Calculated properties

formula & case & functional & remark & result \\
\hline
interstitial O in amorphous In-Ga-Zn oxide (In:Ga:Zn = 2:1:1) & Fermi level at the conduction band minimum, against ½O2 & HSE06 (relaxed in HSE06) & a learned potential made the glass; not checked against measurements, and a related check on crystals missed & standard deviation of the formation energy over sites, charge state -2 0.34 eV \\
substitutional N on the O site in amorphous Ga-Zn-O (Ga:Zn = 1:2) & EF at the conduction band edge, referenced to half the total energies of N2 and O2 & DD-PBE0 & a learned potential made the glass; not checked against measurements, and a related check on crystals missed & standard deviation of the formation energy over sites, charge state +1 0.49 eV; standard deviation of the formation energy over sites, charge state -1 0.35 eV \\
oxygen vacancy in amorphous tin–zinc oxide (Sn:Zn atomic ratio 2:1) & EF = E_CBM, μ = ½E(O2) & DD-PBE0 & a learned potential made the glass; not checked against measurements; some of its traps are shallow in r2SCAN, and may ionise in a larger cell & standard deviation of the formation energy over sites, charge state 0 0.54 eV \\
substitutional N on the O site in amorphous Ga-Zn-O (Ga:Zn = 2:1) & EF at the conduction band edge, referenced to half the total energies of N2 and O2 & DD-PBE0 & a learned potential made the glass; not checked against measurements, and a related check on crystals missed; a single hole may be bound too weakly & standard deviation of the formation energy over sites, charge state 0 0.19 eV \\